DFT results

| formula | space group | system | functional | remark | result |
|---|---|---|---|---|---|
| amorphous InGaZnO_x (In/Ga/Zn molar ratio 2/3/1) | - | O atom (neighbours Ga at 1.86 Å (which has 4 O), Ga at 1.87 Å (4 O), In at 2.20 Å (6 O)), pristine structure from quench run 6 | r2SCAN | not checked against measurements; a learned potential made the glass | initial-state ΔBE(O 1s) vs. the O mean in the defect-free film 0.46 eV |
| hexagonal La2O3 | - | Mn_La defect, charge +2, spin 1, about C3v symmetry, nucleus: Mn with 4 O at 1.68 to 1.73 Å, part of the defect and with the most spin | HSE06 | not checked against measurements | manganese-55 quadrupolar coupling constant 6.40 MHz; nuclear quadrupole coupling asymmetry η 0.00 |
| NH3 on TaSi2(10-12) with Si termination and an N precoverage of 7.9 per nm² | - | lateral cell area: 1.53 nm² | r²SCAN+rVV10//rev-vdW-DF2 | the same calculation in rev-vdW-DF2 missed its lab check on clean surfaces; the surface itself rearranges; the search may have missed a lower arrangement of the layer; may include a further rebuilding of the surface | chemisorption or physisorption energy (negative if bound) -1.76 eV; E_ads − E_ads(clean surface), positive if weaker -0.79 eV |
| a-SiO2 (4.1 F/nm²) | - | etch step (*O)SiF3 + HF(g) + H2O(g) → *OH + H2O(g) + SiF4(g) (HF breaking the last Si-O back bond, with H2O as the proton's relay; once the site has reacted with 1 HF), reacting Si initially has nearest neighbors F at 1.56, 1.57 and 1.57 Å and O at 1.61 Å and loses its bond to the one at 1.61 Å, 1.45 nm² cell | rev-vdW-DF2//r²SCAN+rVV10 | r2SCAN+rVV10 missed its lab check on barriers; one patch of a glass that a learned potential made; one site of one small amorphous model; the saddle may be that of another motion; the surface is metastable, as it has a lower form | E_act (adsorbed reactants → TS) 0.48 eV; E_TS (relative to separated reactants) -0.42 eV; ΔE‡_rev (adsorbed products → TS) 0.70 eV; overall reaction barrier, taken as the greatest climb from any state to a later one on the energy profile including desorption 0.88 eV |
| ZrSi2 | Cmcm | B migration by the interstitial mechanism, at rest B takes a site of Si and pushes that atom out | PBEsol on rescaled r²SCAN geometries | not checked against measurements; an unconverged hop may be higher | activation energy for migration along [001] neglecting zero-point energy 1.01 eV; diffusion barrier along [001] with r2SCAN zero-point correction 1.00 eV |
| ZnEt2 adsorbed on amorphous Ta2O5 with 4.7 OH per nm² | - | intact molecule, surface coverage 0.79 nm^-2 | rev-vdW-DF2//r²SCAN+rVV10 | not checked against measurements; one small patch, and a learned potential made the glass; the surface is metastable, as it has a lower form | E_slab+ads − E_slab − E_ads,free -0.69 eV |
| La- and H-doped o-Hf0.5Zr0.5O2 (Pca2₁), La on 3.12% of cation sites and H on 1.56% of anion sites | - | no applied stress, one SQS realization with cell contents Zr16Hf15LaO63H | LDA | not checked against measurements | bulk modulus (Voigt–Reuss–Hill average) 225 GPa; G_VRH 110 GPa |
| additional NH on Mo(321) already covered with 14.4 NH/nm² | - | lateral cell area: 1.11 nm² | RPBE//rev-vdW-DF2 | the same calculation in rev-vdW-DF2 missed its lab check on clean surfaces; the search may have missed a lower arrangement of the layer | formation energy relative to NH3(g) and H2(g) 0.04 eV; E_ads − E_ads(clean surface), positive if weaker 0.94 eV |
| non-crystalline In-Zn oxide of metal composition In:Zn = 1:3 | - | Zn atom (bonded to 4 O; 2.87 Å from the defect) at two interstitial H from a split H2 (charge 0; as one H on metal and a hydroxyl; the metals nearest to either H are Zn at 1.6 Å, Zn at 1.7 Å, Zn at 2.5 Å, Zn at 2.5 Å and In at 2.7 Å) | r2SCAN | not checked against measurements; a learned potential made the glass; includes a lasting rearrangement of the glass; with the core hole its sign may differ | initial-state ΔBE(Zn 1s) vs. the Zn mean in the defect-free film 0.21 eV; initial-state Zn 1s core-level shift (CLS) from the same atom's binding energy in the pristine structure -0.08 eV |
| trigonal Al3 Pt2 | P-3m1 | free-standing (0001) slab, 2.08 nm thick,, 20 atomic planes, Al termination top and bottom, bulk-truncated d_12(Al–Pt) = 0.97 Å, 300 K, I ∥ [11-20] | PBEsol + non-self-consistent spin-orbit coupling on rescaled r²SCAN geometries | not checked against measurements | G_ball/W (ΔE_F = -0.2 eV) 14.0 G₀/nm; G_ball/W (ΔE_F = -0.1 eV) 13.3 G₀/nm; G_ball/W (ΔE_F = +0.1 eV) 11.6 G₀/nm; G_ball/W (ΔE_F = +0.2 eV) 11.1 G₀/nm |
| clean Al(111) | - | surface Al atom (bonded to 9 Al, and to F of the adsorbate; 0.2 Å above the adsorbate-free surface's top heavy atom) beside intact adsorbed WF6, adsorbate coverage of 0.91 per nm² | r²SCAN on r²SCAN+rVV10 geometries | partly dissociated, with a bond stretched by over 18%; at best metastable, as a reacted form is lower | ground-state Bader charge of Al 0.65 e; Bader charge of Al with the core hole (hole charge included) -0.62 e |
| Mn_Mo–H_ad complex in free-standing monolayer 2H-MoTe2 | - | - | dielectric-dependent range-separated hybrid r²SCAN | the defect holds the carrier little better than the perfect sheet does; the same atoms are lower as another defect; such values missed their lab check | trap level E_t − E_v (1-/2-) 2.09 eV; trap depth E_c − E_t (1-/2-) -0.19 eV; ε(-1/-2) vs. vacuum -3.31 eV |
| wurtzite CdSe | P6_3mc | substitutional vanadium on the Cd site, atoms exchanged with reservoirs of the pure elements | HSE06 | a hybrid suits this metal reservoir poorly; not checked against measurements | ΔH_f (E_F = E_VBM + E_g/2) -0.83 eV; favored charge state for the Fermi level at the gap center 1 e; formation energy E_f of the defect with charge +1 for a Fermi level at the top of the valence band -1.63 eV; formation energy E_f of the defect with charge 0 for a Fermi level at the top of the valence band -0.36 eV |
| cubic Sc2O3 | - | Mn_Sc defect, site 8a, first coordination shell 6 × O, average site–O distance 2.12 Å | r²SCAN with HSE06 band edges | less sure for a partly filled d or f shell; the host's gap may be too narrow; this method missed its lab check | trap level E_t − E_v (1+/0) 2.66 eV; donor ionization energy (1+/0) 3.03 eV; acceptor ionization energy (0/1-) 3.28 eV; trap depth E_c − E_t (0/1-) 2.42 eV |
| ordered Hf0.5Zr0.5O2 | Pc | Mg_Hf-Sr_Hf complex, polar orthorhombic phase, Hf and Zr in alternate (001) planes, charge -1, spin 1/2, about C1 symmetry, nucleus: O with 1 Hf at 2.09 Å, 2 Zr at 2.10 to 2.20 Å and 1 Mg at 2.31 Å, 2.85 Å from the atom with the most spin | HSE06 | this charge is never the stable one | smallest-magnitude principal value of the ¹⁷O hyperfine tensor -2.94 MHz; principal component of A(¹⁷O) with the second-largest magnitude -3.02 MHz; ¹⁷O A-tensor eigenvalue of largest magnitude -10.9 MHz; core contribution to the ¹⁷O Fermi contact term 1.94 MHz |
| hexagonal Al1 N1 | P6_3mc | substitutional Ni on the Al site at a pure-screw threading dislocation (b = c), [0001] Burgers vector, [0001] line, energetically preferred core among those found, defect–defect distance along the line 10.0 Å | dielectric-dependent r²SCAN hybrid on r²SCAN geometries | the same calculation in r2SCAN missed its lab check in Si | defect–dislocation interaction energy at defect charge q = -1, with attraction counted as positive 1.70 eV |